Computed values

Al1 O6 W1 Y1 (P-31c, No. 163), calculated at 600 K
functional: DFT-r2SCAN
phonon thermal conductivity (κ_ph): 3.4 W/m·K
lattice thermal conductivity without isotope scattering: 3.4 W/m·K
phonon thermal conductivity for a grain size of 100 nm: 2.8 W/m·K
lattice thermal diffusivity (D_lat): 1.1 mm²/s
heat capacity at constant volume (C_v): 3.21 MJ/(m³ K)
heat-capacity-weighted relative anharmonic linewidth (% of phonon frequency): 4.5